Calculated properties

At the LAK level, IrO8Ru3 in Cmmm shows a formation energy of -1.3 eV atom⁻¹.
According to DFT-PBEsol, Al8Fe4Y in I4/mmm has a formation energy of -0.4 eV atom⁻¹.
At the MACE-MPA-0+D3(BJ) (machine-learned potential) level, ordered Cd0.25Zn0.75O in P-43m shows a formation energy of -1.4 eV atom⁻¹.
According to MACE-MPA-0 (machine-learned potential), CHfNTa in R3m has a formation energy of -1.2 eV atom⁻¹.